DFT results

Crystal & Symmetry & System & Method & Remark & Surface energy γ [J/m^2] & experimental value \\
\hline
HfZrO4 & Cmmm & (100) surface, 13.8 Å film & MACE-MPA-0 (machine-learned potential) & - & 0.80 & - \\
(112̄0)-oriented ordered In₀.₅Ga₀.₂₅Al₀.₂₅N surface & #156 & 8.4 Å thick & TPSS & doubtful: it includes the strain energy of another functional's geometry & 1.28 & - \\
(010)-oriented Rb₂CaHfSe₄ surface & #12 & 10.1 Å thick & PET-MAD-S 1.6 (machine-learned potential) & - & 0.48 & - \\
stranskiite (CuZn₂As₂O₈) & - & (001) face, 6.3 Å thick & PBEsol & - & 0.26 & - \\
(101̄0)-oriented wurtzite magnesia surface & #186 & 5.7 Å thick & rigid-ion Morse (force field) & - & 1.21 & MgO (Fm-3m): surface energy = 1.2 J/m² (single crystal, solid-vapour) \\
SnPbSi6 & R3m & (11-20) surface, 12.3 Å film & MACE-MPA-0 (machine-learned potential) & - & 0.63 & - \\
(0001)-oriented NbMo₂ surface & #164 & 14.0 Å thick & PBE & - & 3.07 & - \\
(112̄0)-oriented Sn₂GeSeTe₂ surface & #156 & 6.4 Å thick & revTPSS & doubtful: it includes the strain energy of another functional's geometry & 0.36 & - \\